Calculated properties

Crystal & Space group & Case & Functional & Result \\
\hline
Ba2CeMnO5 (barium cerium manganese oxide) & Pnma & - & r2SCAN+U & net moment 0.00 μB/atom \\
Cu2CdSiTeS3 & Pmn21 & - & DFT-r2SCAN & net moment 0.00 μB/atom \\
Ca2Ir2Si & C2/c & - & DFT-r2SCAN & bulk modulus 106 GPa \\
Mg16ZnAl12 intermetallic & I-43m & nonmagnetic calculation & DFT-r2SCAN & energy of formation 0.01 eV/atom \\